Computed values

DFT-PBEsol gives a coherent epitaxial Ru film on Au(111) (remark: the same calculation in r2SCAN+rVV10 missed its lab check on wetting) an energy change per atom on transferring metal from its unstrained bulk to monolayer 1 (negative when it wets) of 1.85 eV, a per-atom energy of added monolayer 2 with the unstrained bulk metal as zero of -0.27 eV, a per-atom energy of added monolayer 3 with the unstrained bulk metal as zero of 0.22 eV, an areal energy cost of depositing the first monolayer from the bulk metal (negative if favorable) of 4.12 J/m^2, a −E_ads per atom for the first monolayer, relative to free atoms (positive = bound) of 5.91 eV and an energy per atom to bury the first monolayer beneath the top substrate layer of -0.65 eV. DFT-PBEsol predicts that a pseudomorphically strained Mo thin film on an adsorbate-free cubic TaN(100) substrate (remark: the same calculation in r2SCAN+rVV10 missed its lab check on wetting; depends on the slab's thickness, as the crystal is unstable; a soft, vacancy-free slab, unlike the real crystal; the slab's layers can slide, which moves energies by 0.2 eV) has an energy change per atom on transferring metal from its unstrained bulk to monolayer 1 (negative when it wets) of 1.28 eV, an areal energy cost of depositing the first monolayer from the bulk metal (negative if favorable) of 2.13 J/m^2 and a −E_ads per atom for the first monolayer, relative to free atoms (positive = bound) of 5.84 eV. RPBE predicts that a coherent epitaxial Pt film on V(100) (remark: the same calculation in r2SCAN+rVV10 missed its lab check on wetting; the slab's magnetism may be an artefact) has an energy change per atom on transferring metal from its unstrained bulk to monolayer 1 (negative when it wets) of -1.50 eV, a per-atom energy of added monolayer 2 with the unstrained bulk metal as zero of 0.24 eV, a per-atom energy of added monolayer 3 with the unstrained bulk metal as zero of 0.18 eV, an areal energy cost of depositing the first monolayer from the bulk metal (negative if favorable) of -2.63 J/m^2, a −E_ads per atom for the first monolayer, relative to free atoms (positive = bound) of 6.33 eV and an energy per atom to bury the first monolayer beneath the top substrate layer of 0.67 eV. RPBE predicts that a coherent epitaxial Co film on Ti(0001) (remark: the same calculation in r2SCAN+rVV10 missed its lab check on wetting; the slab's magnetism may be an artefact) has an energy change per atom on transferring metal from its unstrained bulk to monolayer 1 (negative when it wets) of 0.01 eV, a per-atom energy of added monolayer 2 with the unstrained bulk metal as zero of 0.66 eV, a per-atom energy of added monolayer 3 with the unstrained bulk metal as zero of 0.40 eV, an areal energy cost of depositing the first monolayer from the bulk metal (negative if favorable) of 0.01 J/m^2, a −E_ads per atom for the first monolayer, relative to free atoms (positive = bound) of 4.35 eV and an energy per atom to bury the first monolayer beneath the top substrate layer of -0.10 eV.